Computed values

gas-phase EI fragmentation pathway RhH₃ + e⁻ → RhH₂ + H⁺ + 2e⁻ by B2GP-PLYP-D3(BJ)//ωB97X-D3(BJ) (remark: not checked against measurements) => 0 K thermochemical limit for the reaction 16.45 eV
the gas-phase ion-pair formation e⁻ + HfF4(PMe3) → HfF4⁻ + PMe3⁺ + e⁻ by PBE0-D3(BJ)//ωB97X-D3(BJ) (remark: not checked against measurements) => 0 K thermochemical limit for the reaction 8.11 eV
pristine Mo(110), N atom (bonded to H, N and C, and to Mo of the surface) of intact adsorbed 1,2,4-triazole, 0.89 nm⁻² coverage by PBEsol ΔSCF on r2SCAN+rVV10 geometries (remark: its lab check passed, but had no case like this) => EB(N 1s) (EF = 0, calibrated to one experimental line) 400.58 eV
supported Cu_2 cluster on bare TiN(111), Ti-terminated, lowest total energy among the structures sampled, no cluster-surface reaction by GGA-PBEsol (remark: the same calculation in r2SCAN+rVV10 missed its lab check; the program warned about an electronic state; the slab's magnetism may be an artefact) => Eb/n relative to isolated adatoms (positive = attractive) 0.11 eV, E_(N−1) + E1 − EN (adsorbed clusters and isolated adatom) 0.23 eV, energy per atom above the bulk-metal reference 0.12 eV, binding energy per atom relative to free atoms (positive = bound) 3.96 eV
the second transition state in the aqueous cleavage of the Si-O bond of Si(NHSiH3)2(OH)-OSiH3 (a cluster model of silicon oxynitride) by HF2⁻, 3 further explicit waters, etchant at 1 mol/L, associative path; at this point: Si-O breaks and H transfer by ωB97M-V/SMD//B3LYP-D4 => Wiberg index of the scissile Si–O bond to the leaving group 0.39, IAO partial charge of the central Si 1.81 e, intrinsic atomic orbital (IAO) charge of the departing oxygen -0.92 e
hydroxylated α-cristobalite SiO₂(101) with 4.9 single silanols per nm², reaction O-H* + SiH3(NSi2H6) → O-SiH3* + disilazane (first ligand exchange), cell cross-section 1.63 nm² parallel to the surface by r2SCAN+rVV10 => ZPE contribution to the surface reaction barrier Ea, referenced to the adsorbed reactant 0.00 eV, ZPE(TS) − ZPE(separated reactants) 0.03 eV, ΔE_ZPE of adsorption, prior to reaction 0.03 eV, zero-point energy correction to the reaction energy from the separated reactants to the separated products -0.01 eV
amorphous In-Ga-Zn oxide (In:Ga:Zn = 3:1:2), O atom (bonded to 3 In and 1 Zn; 3.43 Å from the defect) at an O vacancy (charge 0; the missing O was bonded to 3 In and 1 Zn; nearest metals Zn at 1.5 Å, In at 2.0 Å, In at 2.4 Å, In at 2.7 Å and In at 3.4 Å) by r²SCAN (remark: such values missed their lab check; a learned potential made the glass; includes a lasting rearrangement of the glass) => C_Q(¹⁷O) -1.47 MHz, η (EFG) 0.78
electron-impact polar dissociation of Ti(NH₂) gas to NH₂⁻ + Ti⁺ by B2GP-PLYP-D3(BJ)//ωB97X-D3(BJ) (remark: not checked against measurements) => 0 K thermochemical limit for the reaction 9.40 eV
HfZrO4 (Cmmm), interstitial As by DD-RSH-CAM (remark: a lower state may be missing; a charge may not be stable; the carriers may be the host's own; this method missed its lab check) => (4-/5-) charge transition level above the VBM 5.82 eV, (4-/5-) charge transition level below the CBM 0.63 eV
dissociative electron capture by gaseous LuBr₃ to give LuBr₂⁻ and atomic bromine by PBE0-D3(BJ)//ωB97X-D3(BJ) (remark: not checked against measurements) => 0 K thermochemical limit for the reaction 2.78 eV
the gas-phase ion-pair formation e⁻ + Hf(NMe2)2(OH)2 → Hf(NMe2)(OH)2⁺ + NMe2⁻ + e⁻ by PBE0-D3(BJ)//ωB97X-D3(BJ) (remark: not checked against measurements) => 0 K thermochemical limit for the reaction 9.37 eV
gaseous GeF4(NMe3)⁻, doublet, anion of: tetrafluoro(trimethylamine)germanium by ωB97X-D3(BJ) => highest F Hirshfeld spin population 0.13, Hirshfeld spin population on the trimethylamine ligand 0.1
reduced-density amorphous InGaZnO₄ (ρ = 5.53 g cm⁻³), O atom (bonded to 1 In, 1 Ga and 1 Zn; 3.02 Å from the defect) at an O vacancy holding one H (charge -1; as H on metal; the missing O was bonded to 1 Ga and 2 Zn; nearest metals Zn at 1.8 Å, Zn at 2.5 Å, Ga at 2.7 Å, Zn at 3.4 Å and Ga at 3.8 Å) by HSE06 on r2SCAN geometries (remark: such values missed their lab check; a learned potential made the glass; metals trap two of the electrons, and in HSE06 such forms are almost never as stable as charge +1) => C_Q(¹⁷O) 4.86 MHz
amorphous Ga-Zn mixed oxide with a molar Ga-to-Zn ratio of 2:1, O atom (bonded to 1 Ga and 2 Zn; 3.66 Å from the defect) at an O vacancy (charge 0; the missing O was bonded to 1 Ga and 2 Zn; nearest metals Zn at 1.3 Å, Ga at 1.8 Å, Zn at 2.8 Å, Ga at 3.0 Å and Zn at 3.1 Å) by HSE06 on r2SCAN geometries (remark: such values missed their lab check; a learned potential made the glass; includes a lasting rearrangement of the glass) => C_Q(¹⁷O) 5.89 MHz
amorphous 1:3:6 indium-gallium-zinc oxide, O atom (neighbours Ga at 1.88 Å (which has 4 O), Zn at 2.03 Å (3 O), Zn at 2.06 Å (4 O), Zn at 2.34 Å (5 O); 2.49 Å from the defect) at an O vacancy holding one H (charge +1; as H on metal; the missing O was bonded to 1 Ga and 3 Zn; nearest metals Zn at 1.7 Å, Zn at 1.9 Å, Zn at 2.2 Å, Ga at 2.9 Å and Zn at 2.9 Å) by LAK on r2SCAN geometries (remark: such values missed their lab check; a learned potential made the glass) => C_Q(¹⁷O) -4.19 MHz, η (EFG) 0.71
gaseous Si(NHSiMe3), name: (trimethylsilylamido)silicon by ωB97X-D3(BJ) => zero-point energy EZP 3.477 eV